Simulation summary

| Formula | Symmetry | System | Functional | Bulk elastic modulus [GPa] |
|---|---|---|---|---|
| Pb3SeTe2 | P-6m2 | using the Ca3SeTe2 cell parameters | PET-OMat-S (machine-learned potential) | 56 |